{"compound": "non-crystalline In-Ga oxide of metal composition In:Ga = 3:1", "system": "O atom (bonded to 3 In and 1 Ga at 2.10 to 2.19 Å), defect-free, quenched sample 4", "method": "LAK on r²SCAN geometries", "remark": "such values missed their lab check; a learned potential made the glass", "¹⁷O QCC (C_Q) [MHz]": -1.33}
{"compound": "amorphous In-Ga-Zn-O (In:Ga:Zn = 1:1:4)", "system": "O atom (bonded to 4 Zn; 3.06 Å from the defect) at an O vacancy holding one H (charge +1; as H on metal; the missing O was bonded to 4 Zn; nearest metals Zn at 1.9 Å, Zn at 2.1 Å, Zn at 2.4 Å, Zn at 2.8 Å and Zn at 2.9 Å)", "method": "r2SCAN", "remark": "such values missed their lab check; a learned potential made the glass", "¹⁷O QCC (C_Q) [MHz]": -1.13, "electric field gradient asymmetry parameter": 0.47}